Computed values

When yttrium dodecaboride (110) deposited on lead sulfide (110) is calculated with r²SCAN+rVV10 (remark: this method failed a lab check: work of separation), the separation work is 1.55 J/m².
We ran r²SCAN+rVV10 with HSE06 band edges on hafnium silicate (100) with a barium fluoride (110) overlayer and found that its valence band lineup (BaF$_{2}$ measured from HfSiO$_{4}$) is -1.39 eV and its conduction band lineup (BaF$_{2}$ measured from HfSiO$_{4}$) is 0.157 eV.
We ran r2SCAN on Ca$_{2}$Bi$_{2}$O$_{7}$ (P3$_{1}$21) and found that its area of the smallest supercell lattice-matched to cubic LaAlO$_{3}$(001) within 2% is 143 Å² and its in-plane strain ε at the best simple match to a cubic LaAlO$_{3}$(001) substrate is 15 %.
We ran r²SCAN+rVV10 with HSE06 band edges on silver aluminum sulfide (110) with a lanthanum zirconate (110) overlayer and found that its valence band lineup (La$_{2}$Zr$_{2}$O$_{7}$ measured from AgAlS$_{2}$) is -1.23 eV and its conduction band lineup (La$_{2}$Zr$_{2}$O$_{7}$ measured from AgAlS$_{2}$) is 1.13 eV.
When the interface of NaSb$_{0.5}$Ta$_{0.5}$O$_{3}$ with lead titanate, coherently strained to (001)-oriented GdScO$_{3}$ is calculated with a dielectric-dependent hybrid + spin-orbit coupling (remark: this method failed a lab check: barrier for electrons), the conduction band lineup (PbTiO3 measured from NaSb0.5Ta0.5O3) is -0.888 eV.
When ZrNb$_{3}$V$_{8}$B$_{8}$C$_{4}$ (Cmmm) is calculated with r2SCAN, the bulk modulus K is 282 GPa.
When Ti2MoB2 (P4/mbm) is calculated with r2SCAN, the formation energy per atom is -0.72 eV atom⁻¹.
We ran r²SCAN+rVV10 with HSE06 band edges on a PrCd(100)/strontium oxide (100) stack (remark: this method failed a lab check: a barrier's change between two metals on one substrate; 4f levels left out) and found that its Schottky barrier to the conduction band is 1.82 eV and its Schottky barrier to the valence band is 2.96 eV.
When the hafnium silicate–indium interface is calculated with r2SCAN (remark: a learned potential made the glass), the work function Φ of the detached electrode is 3.93 eV and the ideal work of separation with unrelaxed surfaces is 0.204 J/m².
We ran r²SCAN+rVV10 on strontium selenide (100) deposited on Ca$_{4}$P$_{2}$O(001), coincidence cell 2 and found that its separation work is 0.456 J/m², its minimum atom–atom distance between film and substrate is 2.94 Å and its interfacial dipole is -0.0778 eV.
When a (0001) slab of AlB2-type ZrB$_{2}$ (P6/mmm) is calculated with r2SCAN, the WF is 3.68 eV. In the lab, it shows a work function of 4.58 eV (single crystal, (0001) face).
We ran r2SCAN on Zr8Te (P-6m2) and found that its rigidity modulus is 39 GPa and its Young's modulus is 104 GPa.